cubic iridium (Fm-3m, #225), cleavage along a (111) plane doped with Mn at Ir sites, 1 Mn per 4 primitive in-plane unit cells (planar density 3.91 × 10¹⁴ cm⁻²), electrically neutral cell, fracture plane between layers initially 2.22 Å apart by RPBE on rescaled r2SCAN geometries (remark: the same calculation in r2SCAN missed its lab check) -> segregation energy per Mn atom from the bulk to the relaxed fracture surface (negative for an embrittler) 0.04 eV, relative change in relaxed work of separation with respect to the pure crystal 0.6 %